DFT results

Crystal  Space group  Theory  Result
Fr3La(PO4)2  P-3m1  r²SCAN  volume 20 Å³ per atom
SrBiTeO6  P-31c  r²SCAN  bulk modulus 83 GPa
AgSiF6  P-1  r²SCAN  mean electron effective mass 18.00 electron masses
TlMgAlCl6  #149  r²SCAN+rVV10  mean Bader basin volume (Tl) 33.2 Å³; mean Bader basin volume (Mg) 5.4 Å³; mean Bader basin volume (Al) 4.2 Å³; mean Bader basin volume (Cl) 31.0 Å³
RbPuBrCl3  #12  r²SCAN+rVV10  sizes of spin moments (with spin-orbit coupling, Pu) 4.53 μB; net spin moment (with spin-orbit coupling) 4.85 μB per formula unit
SrPdAgIn  #160  r²SCAN  permittivity at 633 nm (ε1) -7.1; permittivity at 633 nm (ε2) 3.6
C6H4O2NCl (chloronitrobenzene)  #2  r²SCAN+rVV10  electrons per atom (filled shells, C 2p) 2.6; band centre from the valence band top (filled shells, C 2p) -4.73 eV; electrons per atom (filled shells, H 1s) 0.6; band centre from the valence band top (filled shells, H 1s) -5.86 eV; electrons per atom (filled shells, O 2p) 4.7; band centre from the valence band top (filled shells, O 2p) -3.68 eV
Y2CrVO8  #22  GW (G0W0@HSE06)  calculated least direct gap 2.89 eV; calculated band gap with spin-orbit coupling 2.64 eV; distance between the two spins' valence tops 2.00 eV; distance between the two spins' conduction bottoms 0.54 eV; quasiparticle weight at valence top 0.76; quasiparticle weight at conduction bottom 0.76
Rh3IrGa4  #123  r²SCAN  bulk modulus 219 GPa
mawsonite Cu6Fe2SnS8  -  r²SCAN  effective density of valence states at 300 K 3.1e+19 per cm³; distance to the next valence band of its spin 0.32 eV; distance to the valence top of the other spin 0.14 eV
CaZn2F6  #12  HSE06  calculated band gap 6.9 eV
Na2Li3CuO4  #12  r²SCAN  electron mass (at 7° from [101]) 0.96 m_e; electron mass (along b) 2.1 m_e; electron mass (at 4° from [10−1]) 7.1 m_e